Compound & Space group & System & Method & Remark & Result \\
\hline
NiGaSb & R-3m & - & SCAN & doubtful: it includes the strain energy of another functional's geometry & formation energy from the elements -0.24 eV per atom \\
CoMoCu & P4/nmm & - & PET-OMat-S (machine-learned potential) & without LO-TO splitting & maximum zone-center phonon frequency (no LO-TO splitting) 225 cm-1 \\
Na$_{2}$In$_{3}$Br$_{2}$Cl$_{3}$ & Cm & - & PBEsol & - & low-frequency dielectric constant 20.6 \\
NaRuO3 & R-3c & - & PBEsol & - & volume 10.7 A^3/atom \\
Ag$_{2}$ZnSe$_{4}$ & I4$_{1}$/a & - & HSE06 & without LO-TO splitting & maximum zone-center phonon frequency (no LO-TO splitting) 242 cm-1 \\
magnesium wolframate & P2$_{1}$/c & - & PBEsol & - & lowest zone-center optical phonon frequency (negative if imaginary) 12.59 cm-1 \\
CoFe$_{2}$Cu$_{2}$ & P2/m & - & PET-OMat-S (machine-learned potential) & - & Debye temperature from elastic constants 399.9 K \\
ScPdNi$_{4}$ & F-43m & -1.5% uniaxial strain along [110] & HSE06 & - & volume 12.6 A^3/atom \\
TiV$_{2}$Ru & F-43m & at 3 GPa & WC & - & near-Fermi-level density of states (DOS, window half-width ≈ 0.2 eV) 1.137 states/eV per atom; mean carrier speed at the Fermi energy 3.816 10⁵ m/s \\
Pt$_{2}$Fe$_{5}$Pd & I4/mmm & - & PBEsol & - & bulk modulus B 197 GPa \\
Ga3BP4 & P-4m2 & +2.25% biaxial strain in the (001) plane, other dimensions held & PBEsol & - & E(ε) − E(0) 11.97 meV per atom; average in-plane stress (σ$_{xx}$ + σ$_{yy}$)/2 (tensile > 0) 4.580 GPa \\
Nb$_{7}$V & I4/mmm & - & PBEsol & - & lowest zone-center optical phonon frequency (negative if imaginary) 107.8 cm-1; basal-plane resistivity due to electron-phonon scattering at 300 K 25.14 μΩ·cm; 300 K lattice-scattering resistivity along c 30.82 μΩ·cm; electron-phonon interaction constant lambda 1.365; electron mean free path λ (300 K) 1.976 nm \\